DFT results

Mg<sub>2</sub>Sc<sub>3</sub>Ag (space group P4/mmm, No. 123) by HSE06 => elastic constant C<sub>33</sub> 76.18 GPa, elastic constant C<sub>44</sub> 57.66 GPa, Voigt-Reuss-Hill Poisson ratio ν<sub>VRH</sub> 0.235, polycrystalline longitudinal sound velocity 5.534 km/s, transverse sound velocity v<sub>t</sub> of the polycrystalline aggregate 3.256 km/s, Θ<sub>D</sub> (elastic) 382.4 K
MgZr<sub>2</sub>Pt (space group P4mm, No. 99), neutral Pt on the Mg site (Pt<sub>Mg</sub>), 32-atom supercell, referenced to the pure elements by r2SCAN+SOC (remark: doubtful: it includes the strain energy of another functional's geometry) => defect formation enthalpy ΔH<sub>f</sub> -1.30 eV